Sc2MnFeCGe2 (Cm, No. 8), (010) surface plane, 5.5 Å film by r2SCAN → electronic density of states near the Fermi level (within about 0.2 eV) 0.584 states/eV per atom, spin polarization ratio near the Fermi energy 3.30 %, largest atomic spin magnetic moment 3.000 μ_B
MgPd7Te2 (Fmmm, No. 69), substitutional iodine on the tellurium site, 1 in 6 by PBEsol → substitutional energy 0.95 eV
SrPt4P6 (C2/c, No. 15), substitutional arsenic on the phosphorus site (site 3 of 3), 1 in 24 by vdW-DF3-opt1 (remark: doubtful: it includes the strain energy of another functional's geometry) → substitutional energy 0.49 eV
Ru8SiGe7 (R3) by r2SCAN → computed bandgap energy 0.19 eV
Sc2BiSbO8 (Cmmm, No. 65), (010) surface plane, 10.4 Å film by HISS (remark: doubtful: it includes the strain energy of another functional's geometry) → E_surf 0.79 J/m^2
CdI2-type TiTe2, substitutional cobalt on the titanium site, 1 in 9 by r2SCAN+rVV10 → a 3.775 angstrom, lattice parameter c 6.547 angstrom, mean dopant-site bond length (CN = 6) 2.618 angstrom, relative variation of the volume per atom -1.288 %
ordered In0.6Ga0.4Te0.6Se0.4 (I4/mmm, No. 139) by PBEsol → average volume per atom 25.5 Å^3/atom
ordered In0.2Al0.8As0.2Sb0.4P0.4 (Imm2, No. 44) by r2SCAN → mh* (harmonic average over directions) 0.317 m_0, formation energy referenced to the Imm2 phases of InAl4AsSb4 and InAl4AsP4 43.05 meV atom⁻¹
ordered In0.5Al0.5Se (C2/c, No. 15), (001) surface plane, 12.3 Å film by HSE06 → mean NN distance 2.511 angstrom, film thickness (nucleus to nucleus) 11.13 angstrom, shortest nearest-neighbor distance 2.264 angstrom
Ga7As2Sb5 (I-4m2, No. 119), substitutional tin on the antimony site (site 3 of 3), 1 in 10 by r2SCAN → substitutional energy 0.85 eV
Sr2Pt3PdAl4 (P-4m2, No. 115) by r2SCAN → electronic density of states near the Fermi level (within about 0.4 eV) 0.460 states/eV per atom
ordered Hg0.25Zn0.75S0.75Te0.25 (P3m1, No. 156) by HISS → computed largest energy gap near the Fermi level 1.094 eV, computed energy gap between occupied and unoccupied states 1.094 eV
NbTe5 (Cmcm, No. 63), neutral vacant tellurium site (6-fold site), 36-atom cell, Nb-rich by r2SCAN+D3(BJ) → defect formation energy 0.22 eV
ordered Ga0.8Al0.2P0.6Sb0.4 (Cm, No. 8), substitutional indium on the gallium site (site 2 of 4), 1 in 12 by r2SCAN+rVV10 → substitutional energy 0.38 eV
Fe3Si4 (C2/m) by HSE06 → total magnetic moment per atom 0.84 μB per atom
Sn3Ge3S4Te2 (Cm, No. 8) by PBEsol → formation energy -0.29 eV/atom